Calculated properties

With r2SCAN+rVV10, we obtain for a film of I4_1md NbP(101) on I-4 Zr3Te(100) an interface separation energy of 3.52 J/m2, a shortest interfacial contact distance of 2.45 Å and a work function difference (NbP minus Zr3Te) of 2.46 eV.
Calculations on the Ta(110)–CaZrO3(001) interface with r2SCAN+rVV10 (remark: this method failed a lab check: a work of adhesion's change between two substrates) yield a work of interfacial separation per unit area of 2.25 J/m2, a W_adh (upper limit 2 × metal surface energy) of 2.25 J/m2 and an equilibrium contact angle of 102 °.